Calculations on AlSiGeTaO₈ [I4̄m2, no. 119] (+1% biaxial strain in the (001) plane, other dimensions held) with LDA (remark: doubtful) yield a hole effective mass (harmonic mean over directions) of 1.418 mₑ.